We ran HSE06 on Ti₂RuO₆ (space group P312) (ε_biax = +1.5% in the (0001) plane, all other strains zero) and found that its net spin moment is 0.22 μ_B/atom.